First-principles data

trigonal NiCo4Mn in P-3m1 by r2SCAN → volume 11.3 Å³ per atom
Na5Co2F12 in P-1 by r²SCAN+U → formation energy -2.56 eV per atom
NaPbCu2F7 in Cc by r2SCAN → volume 13.5 Å³ per atom
rhombohedral Ga2PO4F3 in R3 by r2SCAN → magnetic moment 0.00 μB per atom